Computed values

GeSb2Te4 (space group R-3m) (-2.25% uniaxial strain along [1-100], other dimensions held) was studied in DFT-PBEsol, where its density of electronic states g(E) within roughly 0.2 eV on either side of the Fermi level equals 0.349 states/eV per atom, its energy relative to the unstrained structure equals 4.019 meV atom⁻¹ and its σ_uniaxial (tensile > 0) equals -1.906 GPa. Within DFT (LDA), PbWS2Se2 (space group P2/m) (+1.6% uniaxial strain along [001]) (remark: doubtful) is found to have a density of electronic states g(E) within roughly 0.2 eV on either side of the Fermi level of 0.373 states/eV per atom. Within AM05, SnNb2CGe2 (space group #119) (remark: doubtful) is found to have a density of electronic states g(E) within roughly 0.2 eV on either side of the Fermi level of 0.469 states/eV per atom. NiZn (space group R-3m) was studied in DFT (LDA), where its density of electronic states g(E) within roughly 0.2 eV on either side of the Fermi level equals 0.693 states/eV per atom. Within DFT-PBE, B2 rhodium aluminide is found to have a density of electronic states g(E) within roughly 0.2 eV on either side of the Fermi level of 0.293 states/eV per atom and an average electron speed at the Fermi level of 5.459 10⁵ m/s. Pd3Bi2AlI2 (space group #119) (at 3 GPa) was studied in rev-vdW-DF2, where its density of electronic states g(E) within roughly 0.2 eV on either side of the Fermi level equals 0.342 states/eV per atom. AuGaTe2 (space group #129) (+3% equibiaxial strain in (001), other strain components zero) was studied in DFT-PBE, where its density of electronic states g(E) within roughly 0.2 eV on either side of the Fermi level equals 0.474 states/eV per atom and its mean biaxial stress (tension positive) equals 3.681 GPa. MnCoNi6 (space group #123) was studied in DFT-PBE, where its density of electronic states g(E) within roughly 0.2 eV on either side of the Fermi level equals 1.172 states/eV per atom, its spin polarization near EF equals -64.17 % and its largest local magnetic moment (spin contribution) equals 3.390 Bohr magnetons.